First-principles data

compound	space group	functional	lowest antisite pair formation energy [eV]
beta-AgVO3	Cm	r²SCAN	2.38
zirconium manganese germanide ZrMn6Ge6	P6/mmm	r²SCAN	2.48
ScMnPt6 intermetallic	P4/mmm	r²SCAN	0.10
MgAl2O4 spinel	Fd-3m	HSE	0.54